Computed values

the reaction Cu(CF3C(O)CC(CF3)O)* → Cu* + CF3C(O)CC(CF3)O* on Cu(111) was studied in rev-vdW-DF2, where its Cu-O distance in the transition state (breaking bond) equals 2.54 Å, its magnitude of the transition state's imaginary frequency (rigid slab) equals 17 cm-1, its net Bader charge on the adsorbate in the transition state equals -0.98 e and its zero-point correction to the forward barrier equals -0.01 eV.
Within rev-vdW-DF2, the reaction Cu(hfac)2* + H* → Cu(hfac)* + Hhfac* on Al-terminated θ-CuAl2(001) (Hhfac: hexafluoroacetylacetone (enol), hfac: hexafluoroacetylacetonate) is found to have a Cu-O distance in the transition state (breaking bond) of 2.63 Å, a O-H distance in the transition state (forming bond) of 1.22 Å, a magnitude of the transition state's imaginary frequency (rigid slab) of 1130 cm-1, a net Bader charge on the adsorbate in the transition state of -4.96 e and a zero-point correction to the forward barrier of -0.03 eV.